At the PW6B95-D3(BJ)//ωB97X-D3(BJ) level, the gas-phase protolysis SiCl(CH3)(NH2)2 + NH3 → SiCl(NH2)3 + CH4 (remark: the same calculation in ωB97M-V missed its lab check on activation energies) shows an activation enthalpy at 298 K (from separated reactants, singlet path) of 153.5 kJ/mol.
According to HISS, Sn substituting for Si neighboring an interstitial H atom (Sn_Si–H_i) in α-quartz silicon(IV) oxide (total spin moment of 0 μB in the +1 charge state and 1 μB in the 0 charge state) (remark: this method missed its lab check) has a transition level above valence band (+1/0) of 5.11 eV and a transition level below conduction band (+1/0) of 3.87 eV.
According to HSE06 on r2SCAN geometries, an O atom (bonded to 4 In; 3.28 Å from the defect) at an O vacancy (charge 0; the missing O was bonded to 2 In and 2 Ga; nearest metals Ga at 1.5 Å, In at 1.8 Å, In at 2.2 Å, Ga at 2.5 Å and Ga at 3.7 Å) in non-crystalline In-Ga oxide of metal composition In:Ga = 1:2 (remark: such values missed their lab check; a learned potential made the glass) has a quadrupole coupling C_Q of ¹⁷O of -3.21 MHz.
At the ωB97M-V/SMD//B3LYP-D4 with 12 explicit outer waters and a learned potential's vibrations level, the aqueous conversion of [Sr(C6H5O2)(H2O)7]⁺ (square antiprismatic, singlet, ligand bound by 1 phenolic O, protonated at phenolic O) to [Sr(C6H5O2)(H2O)6]⁺ (dodecahedral, singlet, ligand bound by 1 phenolic O and 1 phenolic OH, protonated at coordinated phenolic O) (balanced by liquid water; ligand, in any protonation state: catecholate) (remark: not checked against measurements; unsure by about 10 kJ/mol) shows a standard Gibbs energy change at 25 °C of 4.0 kJ/mol.
At the CCSD(T)//ωB97X-D3(BJ) level, the gas-phase dissociation SiMe3(OAc) → SiMe3 + OAc (remark: not checked against measurements) shows a bond dissociation energy at 0 K of 5.36 eV.
At the HSE06 level, B substituting for Si neighboring C substituting for N (BSi–CN) in β-trisilicon tetranitride (N site with Si coordination number 3 and average bond distance 1.73 Å, supercell moment 1 μB for charge +1, 0 μB for charge 0) shows a transition level above valence band (+1/0) of 1.16 eV and a transition level below conduction band (+1/0) of 4.61 eV.
According to r2SCAN ΔSCF on r2SCAN+rVV10 geometries, a surface O atom (bonded to 2 H and 2 La; donating an H bond to O; 0.1 Å above the adsorbate-free surface's top heavy atom) beside reacted SiMe3Cl (split into C3H9Si (on O) and Cl (on La)) on hydroxylated hexagonal La2O3(0001), with 10.0 OH per nm² (coverage 0.83 per nm²) (remark: its lab check passed, but had no case like this; one of several forms of this termination; the surface is metastable, as it has a lower form; the substrate's O line converged slowly; other products may be lower) has an initial-state part of the O 1s shift (relative to the substrate's own line) of 2.62 eV.
According to r2SCAN+rVV10 on rescaled PBEsol geometries, the [-12-10]-oriented step edge on the (10-10) face of cobalt metal (space group P63/mmc) (one-layer step derived from non-reconstructed vicinal (20-21), 7.9 Å terraces capped by a narrowly spaced plane pair, energetically preferred edge termination at the PBEsol level, its lowest-coordination site being Co with 8 nearest neighbors) (remark: such dipoles came out smaller than the few measured ones) has a step dipole moment per period (positive if it lowers the work function) of -0.006 D.
At the optB88-vdW//rev-vdW-DF2 level, the reaction Al(N(CH3)2)3* → Al(N(CH3)2)2* + N(CH3)2* on Al-terminated θ-CuAl2(001) precovered with 3.3 (Cp) per nm² (cell cross-section 1.83 nm^2) (remark: the same calculation in rev-vdW-DF2 missed its lab check on clean surfaces' barriers; the surface itself rearranges; the layer rearranges into a higher form than its reference, and a lower one may exist; the search may have missed a lower arrangement of the layer; it binds differently on the clean surface) shows an energy of the transition state less that on the clean surface, both relative to the gas of 2.27 eV.
At the ωB97M-V//ωB97X-D3(BJ) level, the gas-phase DEA channel SbCl2(NiPr2) + e⁻ → SbCl2 + NiPr2⁻ (remark: not checked against measurements) shows a thermochemical threshold energy at 0 K of 1.66 eV.
At the PBEsol on r2SCAN geometries level, a substitutional Cr dopant (CrTi) in titanium (space group P63/mmc) shows a magnetic moment of Cr of 2.22 μB.
At the LAK with a full core hole on r2SCAN geometries level, an O atom (of a hydroxyl; neighbours In at 2.14 Å (which has 5 O), In at 2.25 Å (5 O); H at 0.979 Å; 0.98 Å from the defect) at interstitial H (charge +1; as a hydroxyl; nearest metals In at 2.6 Å, In at 2.6 Å, In at 2.6 Å, Zn at 2.7 Å and Zn at 3.0 Å) in amorphous InGaZnO4 (cooled at 3 K/ps) (1 eV broadening, energy scale calibrated to ZnO's measured peak) (remark: such values missed their lab check; a learned potential made the glass) shows an onset of the O K-edge absorption (where the cross-section reaches 0.25 Mb) of 532.91 eV, a centroid of the O K-edge absorption (over 528 to 548 eV) of 539.21 eV, a peak energy of the O K-edge absorption (1st of 3 peaks) of 534.1 eV, a peak energy of the O K-edge absorption (2nd of 3 peaks) of 536.8 eV and a peak energy of the O K-edge absorption (3rd of 3 peaks) of 538.6 eV.